## BaSn₂Bi(11-20) slab (No. 166)
r2SCAN+rVV10 results
vacuum work function: 3.6 eV

## Nb₃W₂Si₃C(11-20) slab (No. 193)
r2SCAN+rVV10 results
vacuum work function: 4.6 eV

## HfMnSi(013) slab (No. 62)
r²SCAN results
vacuum work function: 4.1 eV

## RhCuAl₂(111) slab (No. 67)
r2SCAN+rVV10 results
vacuum work function: 4.4 eV

## Hf2N3H2 (C2/m), (010) surface
r2SCAN+D4 results
vacuum work function: 2.0 eV

## Ni₃Ga₂Ge(0001) slab (No. 187), different cut, spin-unpolarized
r²SCAN results
vacuum work function: 4.7 eV

## ReAu5Bi3Sb3As6 (P-3), (20-21) surface
r²SCAN results
vacuum work function: 4.5 eV

## Fe₃Al₈(10-1) slab (No. 15)
r²SCAN results
vacuum work function: 3.5 eV